First-principles data

amorphous Zr$_{0.63}$Au$_{0.15}$B$_{0.22}$ | r2SCAN (remark: a learned potential made the glass; the density missed its lab check) | Young's modulus 78.579 GPa | mean coordination by solid-angle shells 11.610 | mean bond length by solid-angle shells 2.969 Å
amorphous Co$_{0.84}$Ta$_{0.16}$ | r2SCAN (remark: a learned potential made the glass; the density missed its lab check) | Young's modulus 147.034 GPa | mean coordination by solid-angle shells 12.495 | mean bond length by solid-angle shells 2.575 Å
amorphous Fe$_{0.83}$P$_{0.17}$ | r2SCAN (remark: a learned potential made the glass) | Young's modulus 116.839 GPa
monoclinic ZrCl$_3$ (#12) | r²SCAN+rVV10 | Young's modulus 27.7 GPa
amorphous Zr$_{0.56}$Ni$_{0.36}$Mo$_{0.08}$ | r2SCAN (remark: a learned potential made the glass; the density missed its lab check) | Young's modulus 68.147 GPa | mean coordination by solid-angle shells 12.270 | mean bond length by solid-angle shells 2.948 Å
amorphous Ti$_{0.7}$Zr$_{0.22}$Cu$_{0.08}$ | r2SCAN (remark: a learned potential made the glass; the density missed its lab check) | Young's modulus 70.434 GPa | mean coordination by solid-angle shells 12.077 | mean bond length by solid-angle shells 2.937 Å
amorphous Fe87Zr13 | r2SCAN (remark: a learned potential made the glass) | Young's modulus 102.500 GPa | mean coordination by solid-angle shells 12.585 | mean bond length by solid-angle shells 2.669 Å
amorphous W$_{0.68}$Ta$_{0.21}$Si$_{0.11}$ | r2SCAN (remark: a learned potential made the glass) | Young's modulus 180.762 GPa
amorphous Fe$_{0.83}$P$_{0.1}$C$_{0.07}$ | r2SCAN (remark: a learned potential made the glass) | Young's modulus 127.594 GPa
amorphous Zr$_{0.78}$Si$_{0.22}$ | r2SCAN (remark: a learned potential made the glass; the density missed its lab check) | Young's modulus 89.783 GPa
amorphous Zr67B22Nb11 | r2SCAN (remark: a learned potential made the glass; the density missed its lab check) | Young's modulus 84.712 GPa | mean coordination by solid-angle shells 11.700 | mean bond length by solid-angle shells 3.007 Å
amorphous Fe$_{0.64}$Ta$_{0.12}$B$_{0.24}$ | r2SCAN (remark: a learned potential made the glass; the density missed its lab check) | Young's modulus 150.131 GPa | mean coordination by solid-angle shells 11.940 | mean bond length by solid-angle shells 2.492 Å
amorphous Fe60B29Mo11 | r2SCAN (remark: a learned potential made the glass; the density missed its lab check) | Young's modulus 178.783 GPa | mean coordination by solid-angle shells 11.895 | mean bond length by solid-angle shells 2.451 Å
amorphous W–Ti (70 at.% W and 30 at.% Ti) | r2SCAN (remark: a learned potential made the glass) | Young's modulus 151.209 GPa
amorphous W$_{0.72}$Ti$_{0.28}$ | r2SCAN (remark: a learned potential made the glass) | Young's modulus 156.874 GPa
amorphous Ni$_{0.41}$Cu$_{0.24}$Al$_{0.23}$P$_{0.12}$ | r2SCAN (remark: a learned potential made the glass; the density missed its lab check) | Young's modulus 113.971 GPa